DFT results

tetragonal BaTaN2 (#129) | DFT (r2SCAN) | calculated bandgap 0.00 eV
rhombohedral Ba2TaSbO6 (#146) | DFT (r2SCAN) | E_form -2.74 eV/atom
tetragonal ScZnH (#123) | DFT (r2SCAN) | net spin moment 0.00 μB/atom
SnCl2·H2O (P212121) | r2SCAN+rVV10 | modulus of rigidity (G) 8 GPa | modulus of elasticity in tension 19 GPa
NaCa3NbN4 (P-1) | r2SCANh | E_form -1.16 eV/atom
tetragonal RuZnSn4 (#140) | r2SCAN, from the optical spectrum | plasma frequency of the Drude term 2.24 eV
Sr5Hg7Ti12O36 (P-1) | DFT (r2SCAN) | mass per unit volume 7.14 g/cm^3 | E_compound − E_competing phases 39 meV/atom | atomization energy per atom 5.50 eV/atom
Sc3P2 (Pnma) | DFT (r2SCAN) | average volume per atom 18.9 Å3/atom
trigonal Tl2PbZr2S4 (#164) | r2SCAN+rVV10, for the best-conducting or the mean polarisation (remark: above a zero of ε1 at 2.18 eV that is too damped to count) | first plasmon energy E_p (best-conducting or mean polarisation) 17.24 eV
Pd2AgH2 (P-3m1) | PBEsol with the coupling to phonons | Sommerfeld coefficient 4.27 mJ/(mol K²)
hexagonal Cd(OH)Cl (cadmium hydroxide chloride) (#186) | hybrid DFT (HSE06) | calculated minimum vertical gap between the valence and conduction bands 4.06 eV
tetragonal Tl2ZnSe2 (#115) | DFT (r2SCAN) | r2SCAN-calculated ε_inf 10.38
trigonal BaSr2Cu6Al3 (#164) | DFT-PBEsol | mass per unit volume 5.06 g/cm^3 | electronic density of states at the Fermi level N(E_F) 0.48 per eV per atom
AlB2-type hafnium diboride | DFT (r2SCAN) | integrated solar absorptance A_sol of an optically flat surface 45 % | −ε′/ε″ (633 nm) 0.00 | optical reflectivity at a wavelength of 633 nm 53 % | visible light transmittance of a film 10 nm thick 22 %
Ca2Ag2I (R-3m) | r2SCAN+rVV10, for the best-conducting or the mean polarisation | first plasmon energy E_p (best-conducting or mean polarisation) 9.44 eV
LiNbO3-type zinc tin trioxide (#161) | DFT (r2SCAN) | mass per unit volume 6.86 g/cm^3 | E_compound − E_competing phases 32 meV/atom | atomization energy per atom 4.39 eV/atom
orthorhombic Ga2SnS5 (#44) | DFT (r2SCAN) | mass per unit volume 3.62 g/cm^3 | E_compound − E_competing phases 43 meV/atom
hexagonal DyNbN2 (#194) | PBEsol, fully quasi-harmonic | average linear CTE at 300 K from full quasi-harmonic PBEsol calculations 5.4 ×10⁻⁶ K⁻¹
orthorhombic ZrPtP (#62), wavelength: 633, thickness: 10 | PBEsol, from the optical spectrum | plasma frequency of the Drude term 2.89 eV
PbSnCl4 (P2/m) | r2SCAN+rVV10 | E_form -1.24 eV/atom
orthorhombic KHF2 (potassium hydrogen fluoride) (#58) | hybrid DFT (HSE06) | calculated minimum vertical gap between the valence and conduction bands 8.85 eV | mass per unit volume 1.95 g/cm^3 | E_compound − E_competing phases -43 meV/atom [experiment: KHF2 (α, I4/mcm): density = 2.37 g/cm³ (relative density)]
orthorhombic CuI (cuprous iodide) (#63) | r2SCAN+rVV10, averaged at 300 K | average hole effective mass 0.53 m₀ [experiment: CuI (γ, F-43m): hole mass = 1.4 m_e]
orthorhombic ScO(HCO2) (#25) | hybrid DFT (HSE06) | calculated bandgap 3.12 eV
pyrochlore lanthanum stannate | DD-r2SCANH with spin-orbit coupling | calculated bandgap 5.46 eV [experiment: band gap = 4.5 eV (pyrochlore)]